Calculated properties

SiCl3(ads) → SiCl2(ads) + Cl(ads) on the Rh(100) surface
functional: optB88-vdW//rev-vdW-DF2
remark: the same calculation in rev-vdW-DF2 missed its lab check
activation barrier from the adsorbed reactant: 0.04 eV